According to HSE06, the (001) face of InGa$_{2}$AlO$_{6}$ (C2/c) (5.2 Å slab) has a surface energy σ of 1.13 J/m2. According to MS1, the (100) face of BaMg$_{2}$AuZn (I4mm) (4.5 Å slab) has an electronic density of states near the Fermi level (within about 0.2 eV) of 0.659 states/eV per atom. According to GGA-PBEsol, AgCu$_{3}$Al$_{2}$ (P3m1) has an elastic modulus C$_{33}$ of 236.8 GPa, an elastic modulus C$_{44}$ of 43.67 GPa, a Poisson's ratio (Voigt–Reuss–Hill average) of 0.354, a longitudinal sound velocity v$_{l}$ (polycrystalline) of 5.035 km s⁻¹, a polycrystalline shear wave velocity of 2.391 km s⁻¹ and an elastic-constant Debye temperature T$_{D}$ of 335.5 K. According to r²SCAN, Zn replacing Cu in RbCuO (I4/mmm) (site fraction 1/12) has a substitution energy E$_{sub}$ of 0.77 eV. At the LDA level, the (110) face of TiV$_{2}$Mo (F$\bar{4}$3m) (8.6 Å slab) shows an electronic density of states near the Fermi level (within about 0.2 eV) of 1.520 states/eV per atom. At the MS-B86bl level, IrPt$_{3}$Sb$_{8}$ (R$\bar{3}$) (remark: doubtful) shows an electronic density of states near the Fermi level (within about 0.4 eV) of 0.403 states/eV per atom. According to r²SCAN, the (110) surface of Ti5NbCo4 (P4/mmm) (8.3 Å film) (remark: doubtful) has a work function of 4.14 eV. At the HSEsol level, K$_{2}$LiAlP$_{2}$ (Ibam) shows an average electron effective mass of 0.52 m0. At the GGA-PBEsol level, the (100) face of InAl$_{4}$PSb$_{4}$ (I$\bar{4}$) (19.2 Å slab) shows a calculated electronic band gap of 0.69 eV. According to r2SCAN+D3(BJ), Pb substituting for Sb (site 2 of 2) in AuSb4Te7 (P-3m1) (1 in 12) has a lattice parameter along the a axis of 4.258 Å, a length of lattice vector c of 23.57 Å, a doped-site bond distance d$_{avg}$, averaged over the 6 nearest neighbours of 3.192 Å and a relative change in volume per atom of -0.164 %. At the r²SCAN level, Ta5MoIr6 (Pm) shows a crystal density of 18.93 g/cm3, an average nearest-neighbor distance of 2.758 Å, a lattice parameter along the a axis of 4.827 Å, a lattice constant b of 2.841 Å, a length of lattice vector c of 13.78 Å and a conventional-cell β of 91.23 degrees. According to HSE06, an isolated sheet of ZrTi$_{3}$Te$_{8}$ has a calculated gap between the highest occupied and lowest unoccupied levels of 0.049 eV.